DFT results

HSE06-D3//r2SCAN+rVV10 predicts that HCl adsorbate on hydroxylated α-phase Al₂O₃(11̄02) with surface densities of 4.1 nm⁻² terminal OH and 4.1 nm⁻² bridging OH (coverage 0.82 per nm², reacted: split into Cl (on Al) and H (on O), 1 Cl-H bond opened) (remark: not checked against measurements) has a reactive chemisorption energy, gas-phase reference (negative = exothermic) of -2.15 eV.
ωB97M-V//r2SCAN+rVV10 gives XeF₂/hydroxylated m-ZrO₂(1̄11), bridging OH density 4.5 nm⁻² (coverage 0.75 per nm², reacted: split into Xe (unbound) and 2 × F (on Zr), 2 Xe-F bonds opened) (remark: not checked against measurements; other products may be lower) a reactive chemisorption energy, gas-phase reference (negative = exothermic) of -3.54 eV.